Calculated properties

- a free-standing (-111) film of 6 cation layers cut from monoclinic (P21/c) ZrO2, with 2 H2O taken up on each face, doped with 1 Ti for Zr per 44 Å² cell, dopants in the outermost cation layer: r2SCAN on r2SCAN+rVV10 geometries (remark: not checked against measurements) solution energy relative to rutile TiO$_{2}$ and monoclinic ZrO$_{2}$ 0.196 eV per Ti